Computed values

TaP (001) [I4$_1$md] on top of CaMoO$_4$ (001) [I4$_1$/a]
functional: r2SCAN+rVV10
remark: this method failed a lab check: work of separation
interfacial work of separation: 1.07 J/m^2

AlCo$_3$Fe$_5$Zr$_3$ (space group #160)
functional: r2SCAN+SOC
Al orbital moment for magnetization along the c axis: -0.003 μ_B
orbital moment of Al for a-axis magnetisation: -0.003 μ_B

AuCaP (space group #194)
functional: HSE06+SOC
intrinsic Seebeck coefficient along the a axis at 300 K: -94 μV K⁻¹
intrinsic Seebeck coefficient along the a axis at 600 K: -68 μV K⁻¹
intrinsic Seebeck coefficient along the a axis at 900 K: -22 μV K⁻¹
intrinsic Seebeck coefficient along the c axis at 300 K: 31 μV K⁻¹
intrinsic Seebeck coefficient along the c axis at 600 K: -170 μV K⁻¹
intrinsic Seebeck coefficient along the c axis at 900 K: -203 μV K⁻¹

Ti$_2$N (210) [P4$_2$/mnm] on top of Co$_2$Al$_9$ (101) [P2$_1$/c]
functional: r2SCAN+rVV10
remark: the work of separation and contact potential missed their lab checks
work function of Ti$_2$N minus that of Co$_2$Al$_9$: -0.27 eV

PtRh$_6$Fe$_2$ (space group #12)
functional: DFT (r2SCAN)
V$_{zz}$(Pt): -3.98 ×10²¹ V/m²
quadrupole asymmetry parameter for platinum: 0.38

skutterudite IrSb$_3$, at 600 K
functional: DFT (r2SCAN)
50% quantile of the κ$_L$-weighted phonon frequency distribution: 42 cm^-1
90% quantile of the κ$_L$-weighted phonon frequency distribution: 109 cm^-1

a-Ti$_{33.33}$O$_{66.67}$, Nb-on-Ti substitution (NbTi)
functional: hybrid DFT (HSE06)
remark: this method failed its lab check; a learned potential made the glass; the carrier often lies away from the defect
σ[ε(0/-1)] over sites, level referenced to the VBM: 0.16 eV
σ[ε(+1/-1)] over sites, level referenced to the VBM: 0.08 eV

VCsO$_3$ (space group #57), holes
functional: HSE06+SOC
remark: The holes are so heavy that they may hop rather than move in bands, which the calculation assumes
thermoelectric power at 900 K and a carrier density of 1e+18 cm⁻³: 886 μV K⁻¹
thermoelectric power at 900 K and a carrier density of 1e+19 cm⁻³: 687 μV K⁻¹
thermoelectric power at 900 K and a carrier density of 1e+20 cm⁻³: 489 μV K⁻¹
thermoelectric power at 900 K and a carrier density of 1e+21 cm⁻³: 289 μV K⁻¹